Calculated properties

formula  space group  case  method  remark  Q with thermal equilibrium vacancies (relative to bulk Al) [eV]
hexagonal Ta$_2$AlC  P6$_3$/mmc  nickel diffusing by the vacancy mechanism, substitutional on the Al site, paired with V_Al  r2SCAN  this method missed its lab check; a lower path may be missing; diffusion in real samples may be far faster  3.76